Calculated properties

Crystal & Symmetry & lab value & Method & Result \\
\hline
monoclinic cadmium manganese indium bromide CdMnInBr5 & C2/c & - & r2SCAN+U+rVV10 & computed minimum direct band gap 2.75 eV \\
AgMgF6 & P-31c & - & HSE & computed minimum direct band gap 2.13 eV \\
monazite lanthanum orthophosphate & - & band gap = 8.7 eV & HSE & computed minimum direct band gap 7.60 eV; computed Eg^SOC 7.46 eV \\
V2MoO8 & C2/m & - & HSE & computed minimum direct band gap 1.81 eV; computed Eg^SOC 0.83 eV \\